YTa3O9 (space group P21/m); G0W0 with spin-orbit coupling; computed band gap 4.34 eV